Calculated properties

compound	symmetry	case	method	energy of formation [eV/atom]
GdFe5Si3	P4/mmm	-	r²SCAN+rVV10	-0.4
SrCuZnAs₂	P3m1	nonmagnetic calculation	r²SCAN+rVV10	-0.6
TiTaRe₂	Fm-3m	-	r²SCAN	-0.5
PbAs₂O₆	P-31m	-	r²SCAN+rVV10	-1.5
Ti8C3N2	C2/m	-	r²SCAN	-1.2
Mg₂Ga₂Se₅	P-3m1	-	HSE06+D3	-1.0
ScAg₄	I4/m	-	r²SCAN	-0.2
Sc₅Ru₄Au	P4/mmm	-	r²SCAN	-0.7